Calculated properties

Within PBEsol, MgHfZrAg intermetallic (P4mm, #99) is found to have an elastic stiffness coefficient c$_{13}$ of 72.33 GPa, an elastic stiffness coefficient c$_{33}$ of 113.4 GPa, an elastic stiffness coefficient c$_{44}$ of 62.35 GPa, a ν$_{VRH}$ of 0.291, a v$_{L}$ (polycrystal) of 4.079 km s⁻¹ and an aggregate shear-wave velocity V$_{S}$ of 2.214 km s⁻¹.

Within PBEsol, Sr$_{2}$RuCuO$_{6}$ (strontium ruthenium copper oxide) (I4/m, #87) is found to have an elastic stiffness coefficient c$_{13}$ of 108.4 GPa, an elastic stiffness coefficient c$_{33}$ of 149.7 GPa, an elastic stiffness coefficient c$_{44}$ of 40.71 GPa, a maximum spin magnetic moment on a single atom of 0.995 Bohr magnetons, a ν$_{VRH}$ of 0.330 and a v$_{L}$ (polycrystal) of 5.796 km s⁻¹.

GaAl4Sb5 (I-4m2) was studied in PBEsol, where its elastic stiffness coefficient c$_{13}$ equals 39.91 GPa, its elastic stiffness coefficient c$_{33}$ equals 80.38 GPa, its elastic stiffness coefficient c$_{44}$ equals 37.12 GPa, its ν$_{VRH}$ equals 0.269, its empirically estimated Vickers hardness equals 4.421 GPa and its v$_{L}$ (polycrystal) equals 4.548 km s⁻¹.

Within PBEsol, Fe$_{8}$Ni intermetallic (I4/mmm, #139) is found to have an elastic stiffness coefficient c$_{13}$ of 154.5 GPa, an elastic stiffness coefficient c$_{33}$ of 248.4 GPa, an elastic stiffness coefficient c$_{44}$ of 115.3 GPa, a maximum spin magnetic moment on a single atom of 2.473 Bohr magnetons, a ν$_{VRH}$ of 0.304 and a v$_{L}$ (polycrystal) of 5.922 km s⁻¹.

FeCoNi$_{3}$ intermetallic (R3m, #160) was studied in r2SCAN, where its elastic stiffness coefficient c$_{13}$ equals 108.3 GPa, its elastic stiffness coefficient c$_{33}$ equals 406.3 GPa, its elastic stiffness coefficient c$_{44}$ equals 68.22 GPa, its maximum spin magnetic moment on a single atom equals 2.891 Bohr magnetons, its ν$_{VRH}$ equals 0.312 and its v$_{L}$ (polycrystal) equals 6.064 km s⁻¹.

Within PBEsol, FeCo$_{5}$Al$_{4}$ intermetallic (P4/mmm, #123) is found to have an elastic stiffness coefficient c$_{13}$ of 156.9 GPa, an elastic stiffness coefficient c$_{33}$ of 272.1 GPa, an elastic stiffness coefficient c$_{44}$ of 151.9 GPa, a maximum spin magnetic moment on a single atom of 2.812 Bohr magnetons, a ν$_{VRH}$ of 0.265 and a v$_{L}$ (polycrystal) of 7.118 km s⁻¹.

Within PBEsol, BaSrCa$_{2}$Sb$_{2}$O (I4mm, #107) is found to have an elastic stiffness coefficient c$_{13}$ of 23.45 GPa, an elastic stiffness coefficient c$_{33}$ of 68.47 GPa, an elastic stiffness coefficient c$_{44}$ of 22.93 GPa, a ν$_{VRH}$ of 0.231, a v$_{L}$ (polycrystal) of 4.206 km s⁻¹ and an aggregate shear-wave velocity V$_{S}$ of 2.488 km s⁻¹.

Within Hartree-Fock, NaLaTl$_{2}$I$_{6}$ (sodium lanthanum thallium iodide) (R3, #146) is found to have an elastic stiffness coefficient c$_{13}$ of 4.59 GPa, an elastic stiffness coefficient c$_{33}$ of 10.27 GPa, an elastic stiffness coefficient c$_{44}$ of 2.83 GPa and a ν$_{VRH}$ of 0.329.

Within PBEsol, Mo$_{2}$RuCu intermetallic (P4mm, #99) is found to have an elastic stiffness coefficient c$_{13}$ of 200.1 GPa, an elastic stiffness coefficient c$_{33}$ of 421.6 GPa, an elastic stiffness coefficient c$_{44}$ of 47.58 GPa, a ν$_{VRH}$ of 0.390, a v$_{L}$ (polycrystal) of 5.731 km s⁻¹ and an aggregate shear-wave velocity V$_{S}$ of 2.438 km s⁻¹.

WRhPtNi intermetallic (I$\bar{4}$m2, #119) was studied in PBEsol, where its elastic stiffness coefficient c$_{13}$ equals 237.7 GPa, its elastic stiffness coefficient c$_{33}$ equals 464.3 GPa, its elastic stiffness coefficient c$_{44}$ equals 170.6 GPa, its ν$_{VRH}$ equals 0.301, its v$_{L}$ (polycrystal) equals 5.466 km s⁻¹ and its aggregate shear-wave velocity V$_{S}$ equals 2.918 km s⁻¹.

Within PBEsol, Co$_{8}$Al intermetallic (I4/mmm, #139) is found to have an elastic stiffness coefficient c$_{13}$ of 183.0 GPa, an elastic stiffness coefficient c$_{33}$ of 299.8 GPa, an elastic stiffness coefficient c$_{44}$ of 159.3 GPa, a maximum spin magnetic moment on a single atom of 1.497 Bohr magnetons, a ν$_{VRH}$ of 0.296 and a v$_{L}$ (polycrystal) of 6.459 km s⁻¹.

Within PBEsol, Bi$_{6}$O$_{8}$S (R$\bar{3}$, #148) is found to have an elastic stiffness coefficient c$_{13}$ of 15.06 GPa, an elastic stiffness coefficient c$_{33}$ of 53.36 GPa, an elastic stiffness coefficient c$_{44}$ of 18.91 GPa and a ν$_{VRH}$ of 0.200.

Y$_{3}$Fe$_{2}$B$_{2}$N$_{3}$ (I4/mmm, #139) was studied in PBEsol, where its elastic stiffness coefficient c$_{13}$ equals 97.85 GPa, its elastic stiffness coefficient c$_{33}$ equals 409.9 GPa, its elastic stiffness coefficient c$_{44}$ equals 114.0 GPa, its maximum spin magnetic moment on a single atom equals 1.381 Bohr magnetons, its ν$_{VRH}$ equals 0.255 and its v$_{L}$ (polycrystal) equals 7.528 km s⁻¹.

Within PBEsol, Ba3In2O4S2 (I4/mmm) is found to have an elastic stiffness coefficient c$_{13}$ of 33.87 GPa, an elastic stiffness coefficient c$_{33}$ of 105.5 GPa, an elastic stiffness coefficient c$_{44}$ of 24.97 GPa, a ν$_{VRH}$ of 0.304, a v$_{L}$ (polycrystal) of 4.487 km s⁻¹ and an aggregate shear-wave velocity V$_{S}$ of 2.380 km s⁻¹.

Within PBEsol, FrNaH2 (P4/nmm) is found to have an elastic stiffness coefficient c$_{13}$ of 3.65 GPa, an elastic stiffness coefficient c$_{33}$ of 31.36 GPa, an elastic stiffness coefficient c$_{44}$ of 6.48 GPa and a ν$_{VRH}$ of 0.289.

Within PBEsol, MgZnIn intermetallic (P$\bar{6}$m2, #187) is found to have an elastic stiffness coefficient c$_{13}$ of 35.50 GPa, an elastic stiffness coefficient c$_{33}$ of 56.21 GPa, an elastic stiffness coefficient c$_{44}$ of 6.20 GPa, a ν$_{VRH}$ of 0.437, a v$_{L}$ (polycrystal) of 3.274 km s⁻¹ and an aggregate shear-wave velocity V$_{S}$ of 1.094 km s⁻¹.

Within PBEsol, MgY$_{2}$Au intermetallic (P4/mmm, #123) is found to have an elastic stiffness coefficient c$_{13}$ of 43.70 GPa, an elastic stiffness coefficient c$_{33}$ of 69.98 GPa, an elastic stiffness coefficient c$_{44}$ of 34.86 GPa, a ν$_{VRH}$ of 0.297, a v$_{L}$ (polycrystal) of 3.763 km s⁻¹ and an aggregate shear-wave velocity V$_{S}$ of 2.023 km s⁻¹.

In$_{4}$Al$_{3}$N$_{7}$ (indium aluminum nitride) (I$\bar{4}$m2, #119) was studied in PBEsol, where its elastic stiffness coefficient c$_{13}$ equals 133.8 GPa, its elastic stiffness coefficient c$_{33}$ equals 214.1 GPa, its elastic stiffness coefficient c$_{44}$ equals 102.4 GPa, its ν$_{VRH}$ equals 0.302 and its empirically estimated Vickers hardness equals 11.12 GPa.

FeNi$_{4}$Zn$_{3}$ intermetallic (P4/mmm, #123) was studied in PBEsol, where its elastic stiffness coefficient c$_{13}$ equals 160.7 GPa, its elastic stiffness coefficient c$_{33}$ equals 223.2 GPa, its elastic stiffness coefficient c$_{44}$ equals 124.1 GPa, its maximum spin magnetic moment on a single atom equals 2.609 Bohr magnetons and its ν$_{VRH}$ equals 0.315.

Within HSE06, CrPdAg$_{2}$ intermetallic (P4/mmm, #123) is found to have an elastic stiffness coefficient c$_{13}$ of 84.94 GPa, an elastic stiffness coefficient c$_{33}$ of 136.7 GPa, an elastic stiffness coefficient c$_{44}$ of 58.72 GPa, a maximum spin magnetic moment on a single atom of 4.159 Bohr magnetons, a ν$_{VRH}$ of 0.327 and a v$_{L}$ (polycrystal) of 4.098 km s⁻¹.

Within PBEsol, BaMgAuZn intermetallic (R3m, #160) is found to have an elastic stiffness coefficient c$_{13}$ of 21.24 GPa, an elastic stiffness coefficient c$_{33}$ of 49.93 GPa, an elastic stiffness coefficient c$_{44}$ of 10.16 GPa, a ν$_{VRH}$ of 0.322, a v$_{L}$ (polycrystal) of 3.062 km s⁻¹ and an aggregate shear-wave velocity V$_{S}$ of 1.568 km s⁻¹.

Within PBEsol, ordered GaP$_{0.8}$As$_{0.2}$ (I$\bar{4}$m2, #119) is found to have an elastic stiffness coefficient c$_{13}$ of 57.54 GPa, an elastic stiffness coefficient c$_{33}$ of 129.4 GPa, an elastic stiffness coefficient c$_{44}$ of 64.92 GPa, a ν$_{VRH}$ of 0.240, an empirically estimated Vickers hardness of 7.710 GPa and a v$_{L}$ (polycrystal) of 5.812 km s⁻¹.

Ti$_{2}$Pt$_{2}$GaSb (titanium platinum gallium antimonide) (I$\bar{4}$2d, #122) was studied in PBEsol, where its elastic stiffness coefficient c$_{13}$ equals 124.1 GPa, its elastic stiffness coefficient c$_{33}$ equals 209.0 GPa, its elastic stiffness coefficient c$_{44}$ equals 72.87 GPa, its ν$_{VRH}$ equals 0.330, its v$_{L}$ (polycrystal) equals 4.779 km s⁻¹ and its aggregate shear-wave velocity V$_{S}$ equals 2.410 km s⁻¹.

MgLa2Y (P4mm) was studied in PBEsol, where its elastic stiffness coefficient c$_{13}$ equals 28.82 GPa, its elastic stiffness coefficient c$_{33}$ equals 41.81 GPa, its elastic stiffness coefficient c$_{44}$ equals 34.92 GPa, its ν$_{VRH}$ equals 0.237, its v$_{L}$ (polycrystal) equals 3.416 km s⁻¹ and its aggregate shear-wave velocity V$_{S}$ equals 2.006 km s⁻¹.

Fr$_{2}$PoCl$_{4}$Br$_{2}$ (I4/mmm, #139) was studied in PBEsol, where its elastic stiffness coefficient c$_{13}$ equals 7.70 GPa, its elastic stiffness coefficient c$_{33}$ equals 15.99 GPa, its elastic stiffness coefficient c$_{44}$ equals 6.84 GPa, its ν$_{VRH}$ equals 0.268, its v$_{L}$ (polycrystal) equals 1.902 km s⁻¹ and its aggregate shear-wave velocity V$_{S}$ equals 1.071 km s⁻¹.

Within rev-vdW-DF2, MoSeTe (P6$_{3}$mc, #186) is found to have an elastic stiffness coefficient c$_{13}$ of 12.93 GPa, an elastic stiffness coefficient c$_{33}$ of 52.12 GPa, an elastic stiffness coefficient c$_{44}$ of 19.19 GPa and a ν$_{VRH}$ of 0.205.

EuHBr (P4/nmm, #129) was studied in PBEsol, where its elastic stiffness coefficient c$_{13}$ equals 30.49 GPa, its elastic stiffness coefficient c$_{33}$ equals 46.70 GPa, its elastic stiffness coefficient c$_{44}$ equals 31.79 GPa, its maximum spin magnetic moment on a single atom equals 6.721 Bohr magnetons and its ν$_{VRH}$ equals 0.241.

Within rev-vdW-DF2, WMoSe3Te (P-3m1) is found to have an elastic stiffness coefficient c$_{13}$ of 11.88 GPa, an elastic stiffness coefficient c$_{33}$ of 50.26 GPa, an elastic stiffness coefficient c$_{44}$ of 17.24 GPa and a ν$_{VRH}$ of 0.204.

Ti$_{4}$MnCo$_{5}$ intermetallic (P4/mmm, #123) was studied in r2SCAN, where its elastic stiffness coefficient c$_{13}$ equals 103.6 GPa, its elastic stiffness coefficient c$_{33}$ equals 271.1 GPa, its elastic stiffness coefficient c$_{44}$ equals 97.66 GPa, its maximum spin magnetic moment on a single atom equals 3.593 Bohr magnetons, its ν$_{VRH}$ equals 0.260 and its v$_{L}$ (polycrystal) equals 6.406 km s⁻¹.

Within SOGGA, SrPb$_{2}$Te$_{3}$ (strontium lead telluride) (P$\bar{3}$m1, #164) is found to have an elastic stiffness coefficient c$_{13}$ of 34.42 GPa, an elastic stiffness coefficient c$_{33}$ of 61.53 GPa, an elastic stiffness coefficient c$_{44}$ of 40.07 GPa, a ν$_{VRH}$ of 0.265, a v$_{L}$ (polycrystal) of 3.212 km s⁻¹ and an aggregate shear-wave velocity V$_{S}$ of 1.815 km s⁻¹.

Within PBEsol, ordered AlP$_{0.25}$As$_{0.75}$ (P3m1, #156) is found to have an elastic stiffness coefficient c$_{13}$ of 38.47 GPa, an elastic stiffness coefficient c$_{33}$ of 152.8 GPa, an elastic stiffness coefficient c$_{44}$ of 32.01 GPa, a ν$_{VRH}$ of 0.278, an empirically estimated Vickers hardness of 5.963 GPa and a v$_{L}$ (polycrystal) of 6.144 km s⁻¹.

Within PBEsol, Fe$_{5}$Sb$_{4}$ (iron antimonide) (I4/m, #87) is found to have an elastic stiffness coefficient c$_{13}$ of 79.09 GPa, an elastic stiffness coefficient c$_{33}$ of 96.46 GPa, an elastic stiffness coefficient c$_{44}$ of 62.39 GPa, a maximum spin magnetic moment on a single atom of 2.121 Bohr magnetons, a ν$_{VRH}$ of 0.333 and a v$_{L}$ (polycrystal) of 4.140 km s⁻¹.